Simulation summary

gas-phase dissociative electron attachment e⁻ + SnH(NMe2) → Sn(NMe2) + H⁻ / PBE0-D3(BJ)//ωB97X-D3(BJ) (remark: not checked against measurements) / thermodynamic threshold energy at 0 K 2.03 eV
gas-phase dissociative ionization e⁻ + InCl2(NHtBu) → InCl(NHtBu)⁺ + Cl + 2 e⁻ / PBE0-D3(BJ)//ωB97X-D3(BJ) (remark: not checked against measurements) / thermodynamic threshold energy at 0 K 10.72 eV
gas-phase dissociative electron attachment e⁻ + SiMe3(StBu) → SiMe2(StBu)⁻ + CH3 / ωB97M-V//ωB97X-D3(BJ) (remark: not checked against measurements) / thermodynamic threshold energy at 0 K 2.41 eV
the gas-phase ion-pair formation e⁻ + PH(SiH3) → P(SiH3)⁺ (rearranged) + H⁻ + e⁻ / PBE0-D3(BJ)//ωB97X-D3(BJ) (remark: not checked against measurements) / thermodynamic threshold energy at 0 K 10.63 eV